First-principles data

Q: What does r2SCAN+rVV10 give for LiPb$_2$BrCl$_4$ (#12)?
A: The mean Bader charge (Li) is 0.92 e, the mean Bader charge (Pb) is 1.31 e, the mean Bader charge (Br) is -0.62 e and the mean Bader charge (Cl) is -0.73 e.

Task: estimate the r2SCAN shifted to the HSE06 gap result for Na$_5$CaTaP$_4$ (#9).
Answer: theoretical onset above band gap 0.26 eV, onset of direct absorption at 10 per μm 2.56 eV, direct absorption at 589 nm 0.00 per μm and efficiency of an ideal solar cell 0.5 μm thick by direct absorption 13.5 %

Q: What does r2SCAN give for ScHf$_3$C$_4$ (#13)?
A: The colour CIELAB (L*) is 73, the colour CIELAB (a*) is 2, the colour CIELAB (b*) is 8 and the colour CIELAB (C*) is 8.

Task: estimate the r2SCAN result for Y$_6$Co$_2$Ge (#71).
Answer: shear modulus 28.1 GPa, Young's modulus 72.3 GPa, Poisson ratio 0.29, density 5.42 g/cm³, hydrostatic bulk modulus 56.6 GPa and universal anisotropy index 0.20